Relaxed structures from a DFT study of Ni on Ga's site in GaAl3P4 (P-43m)

They can include metastable forms and reference structures, such as a clean host or a free molecule. Learned potentials proposed many of the starting structures, and made any amorphous part.

A periodic cell (Al18Ga5NiP24, charge +1, net moment 2 μB), relaxed in DD-RSH-CAM with forces of up to 0.15 eV/Å left:
48
Lattice="-5.4726 -5.4726 5.4726 -5.4726 5.4726 5.4726 -5.4726 0 -10.9453" pbc="T T T"
P -6.84 1.364 -6.853
Al -8.167 -2.701 -5.522
Ga -5.455 -0.001 -5.483
Al -8.199 2.739 -5.494
P -6.835 -1.364 -4.111
P -9.567 1.382 -4.126
P -9.465 -4.017 -4.033
Al -13.659 -0.005 -2.753
Al -8.211 0.009 -2.757
Al -10.921 2.763 -2.781
Al -10.978 -2.723 -2.732
Al -2.763 -0.033 -2.734
Al -5.477 2.727 -2.736
P -6.843 -4.099 -1.373
P -15.009 -1.361 -1.39
P -9.554 -1.376 -1.385
P -4.129 -1.387 -1.373
P -12.303 1.389 -1.41
P -6.852 1.361 -1.37
P -9.568 4.098 -1.384
Al -8.212 -2.749 0.003
Ni -16.336 0.025 0.026
Ga -10.934 0.01 -0.017
Ga -5.484 -0.01 0.012
Al -8.209 2.73 -0.004
P -1.427 -1.331 1.346
P -9.571 -4.103 1.377
P -12.3 -1.382 1.351
P -6.859 -1.395 1.394
P -9.571 1.371 1.366
P -4.129 1.382 1.386
P -6.854 4.104 1.374
Al -13.64 -0.042 2.747
Al -8.218 -0.003 2.742
Al -2.765 0.018 2.736
Al -10.952 2.73 2.724
Al -5.46 -2.764 2.751
Al -5.497 2.755 2.752
P -6.899 -4.127 4.132
P -9.58 -1.378 4.1
P -4.114 -1.373 4.095
P -6.858 1.378 4.098
Al -8.239 -2.732 5.496
Ga -10.948 -0.011 5.476
Ga -5.476 0.012 5.462
Al -8.226 2.737 5.456
P -6.836 -1.371 6.827
P -9.572 1.365 6.851

A periodic cell (Al18Ga5NiP24, net moment 3 μB), relaxed in DD-RSH-CAM with forces of up to 0.15 eV/Å left:
48
Lattice="-5.4726 -5.4726 5.4726 -5.4726 5.4726 5.4726 -5.4726 0 -10.9453" pbc="T T T"
P -6.83 1.378 -6.854
P -9.58 4.105 -6.833
Al -8.215 -2.743 -5.469
Ga -5.472 -0.004 -5.487
Al -8.202 2.753 -5.501
P -9.579 -4.109 -4.101
P -6.842 -1.375 -4.11
P -9.552 1.375 -4.114
Al -10.921 -2.734 -2.753
Al -13.685 -0.019 -2.731
Al -8.199 0.001 -2.743
Al -2.734 0.023 -2.746
Al -10.891 2.719 -2.723
P -6.837 -4.091 -1.376
P -9.567 -1.362 -1.377
P -4.101 -1.365 -1.39
P -12.322 1.374 -1.379
P -6.84 1.378 -1.381
P -9.55 4.109 -1.379
Al -8.208 -2.733 -0.009
Ga -10.934 0.003 0.002
Ga -5.474 -0.002 -0.005
Ni -0.019 -0.018 0.02
Al -8.194 2.745 -0.001
P -9.577 -4.097 1.358
P -12.317 -1.367 1.367
P -6.846 -1.375 1.369
P -9.558 1.38 1.369
P -4.104 1.381 1.356
P -6.841 4.11 1.377
P -1.456 -1.453 1.451
Al -10.94 -2.726 2.728
Al -5.481 -2.745 2.744
Al -13.673 0.028 2.721
Al -8.2 0.004 2.734
Al -10.942 2.738 2.726
Al -5.446 2.757 2.736
Al -2.762 0.039 2.753
P -6.865 -4.105 4.104
P -9.571 -1.361 4.097
P -4.106 -1.379 4.101
P -6.831 1.379 4.089
Al -8.23 2.717 5.43
Al -8.203 -2.728 5.456
Ga -10.95 0.004 5.465
Ga -5.478 0.003 5.478
P -6.842 -1.371 6.843
P -9.573 1.371 6.856

A periodic cell (Al18Ga5NiP24, atomic moments summing to 2.1 μB), relaxed in r2SCAN:
48
Lattice="-5.4726 -5.4726 5.4726 -5.4726 5.4726 5.4726 -5.4726 0 -10.9453" pbc="T T T"
Ni -5.472 0.002 -10.942
P -6.847 1.378 -6.841
Al -8.224 -2.749 -5.481
Ga -5.476 -0.001 -5.473
Al -8.224 2.757 -5.476
P -9.623 -4.149 -4.152
P -6.851 -1.378 -4.109
P -9.572 1.37 -4.11
Al -10.951 -2.749 -2.755
Al -10.938 2.755 -2.758
Al -5.475 -2.736 -2.739
Al -8.208 0.001 -2.741
Al -2.719 0.004 -2.721
P -6.849 -4.103 -1.376
P -9.573 -1.379 -1.383
P -4.102 -1.368 -1.373
P -12.314 1.382 -1.384
P -6.838 1.368 -1.371
P -9.574 4.108 -1.371
Al -8.21 -2.737 0
Ga -10.944 0.001 -0.016
Ga -5.469 -0.001 0.004
Al -8.205 2.74 -0.004
P -1.326 -1.323 1.325
P -9.57 -4.106 1.373
P -12.31 -1.364 1.363
P -6.836 -1.379 1.375
P -9.575 1.372 1.363
P -4.102 1.381 1.376
P -6.84 4.111 1.367
Al -10.943 -2.735 2.732
Al -5.463 -2.75 2.75
Al -13.694 0.002 2.718
Al -8.209 -0.002 2.73
Al -2.72 0.005 2.721
Al -5.474 2.756 2.75
P -9.565 -1.377 4.101
P -4.094 -1.364 4.094
P -6.843 1.37 4.096
P -6.788 -4.149 4.151
Al -8.192 -2.749 5.473
Ga -10.938 0 5.465
Ga -5.473 0 5.467
Al -8.189 2.754 5.468
P -6.849 -1.364 6.845
P -9.567 1.378 6.836
Al -8.222 0.004 8.219
P -9.624 -1.316 9.622

A periodic cell (Al18Ga5NiP24, charge -2, atomic moments summing to 0.9 μB), relaxed in r2SCAN with forces of up to 0.15 eV/Å left:
48
Lattice="-5.4726 -5.4726 5.4726 -5.4726 5.4726 5.4726 -5.4726 0 -10.9453" pbc="T T T"
Al -8.169 -0.044 -8.238
P -6.836 1.386 -6.862
P -9.567 -1.371 -6.843
Ga -5.468 0.018 -5.495
Al -8.242 2.781 -5.54
Al -8.235 -2.754 -5.437
P -9.626 -4.123 -4.164
P -12.307 -1.372 -4.106
P -6.834 -1.345 -4.106
P -9.586 1.408 -4.117
Al -10.899 -2.754 -2.774
Al -8.226 0.025 -2.755
Al -11.009 2.786 -2.779
Al -5.467 -2.719 -2.739
Al -2.683 0.049 -2.686
P -9.57 -1.352 -1.36
P -4.084 -1.371 -1.376
P -12.335 1.379 -1.379
P -6.841 1.37 -1.37
P -9.571 4.119 -1.402
Al -8.2 -2.726 0.005
Ni -16.36 -0.028 0.029
Ga -10.957 0.022 -0.01
Ga -5.443 0.001 0.004
Al -8.211 2.761 -0.013
P -1.327 -1.289 1.293
P -9.567 -4.099 1.377
P -12.327 -1.356 1.36
P -6.824 -1.37 1.377
P -9.561 1.377 1.371
P -4.08 1.367 1.371
P -6.851 4.101 1.384
Al -10.948 -2.719 2.729
Al -8.185 0.012 2.749
Al -13.713 0.068 2.686
Al -5.488 -2.783 2.788
Al -5.416 2.766 2.756
P -9.563 -1.369 4.103
P -12.302 1.374 4.105
P -6.83 1.396 4.106
P -6.748 -4.186 4.194
Al -8.155 -2.779 5.443
Ga -10.938 -0.003 5.491
Ga -5.47 -0.012 5.468
Al -8.174 2.771 5.523
P -9.568 1.373 6.846
Al -8.237 -0.045 8.229
P -9.632 -1.307 9.6

A periodic cell (Al18Ga5NiP24, charge -1, net moment 2 μB), relaxed in DD-RSH-CAM:
48
Lattice="-5.4726 -5.4726 5.4726 -5.4726 5.4726 5.4726 -5.4726 0 -10.9453" pbc="T T T"
P -6.839 1.371 -6.858
P -9.578 -1.37 -6.836
Al -8.219 -2.743 -5.457
Ga -5.471 0.005 -5.487
Al -8.219 2.742 -5.506
P -9.571 -4.098 -4.117
P -6.836 -1.367 -4.105
P -9.57 1.376 -4.102
P -12.37 4.04 -4.043
Al -10.921 -2.747 -2.759
Al -5.469 -2.729 -2.73
Al -8.206 0.003 -2.745
Al -2.71 0.032 -2.725
Al -10.964 2.719 -2.725
P -6.846 -4.099 -1.37
P -9.572 -1.366 -1.372
P -4.081 -1.372 -1.379
P -12.321 1.355 -1.354
P -6.837 1.372 -1.376
P -9.569 4.096 -1.381
Al -8.204 -2.726 -0.003
Ga -10.953 -0.011 0.012
Ga -5.455 0.002 -0.007
Al -8.209 2.738 -0.002
P -9.568 -4.098 1.365
P -12.333 -1.38 1.378
P -6.834 -1.361 1.365
P -9.573 1.374 1.377
P -4.088 1.372 1.361
P -6.85 4.089 1.379
Al -10.944 -2.731 2.728
Al -5.481 -2.742 2.744
Al -13.7 0.029 2.719
Al -8.2 0.006 2.74
Al -2.742 -0.016 2.74
Al -5.436 2.745 2.741
P -6.82 -4.096 4.097
P -9.574 -1.369 4.099
P -6.838 1.381 4.099
Al -8.183 -2.747 5.446
Ga -10.955 -0.006 5.479
Ga -5.478 -0.008 5.479
Al -8.215 2.721 5.494
Ni -5.516 5.422 5.513
P -6.846 -1.373 6.846
P -9.584 1.355 6.848
Al -8.217 -0.024 8.219
P -9.57 -1.366 9.57
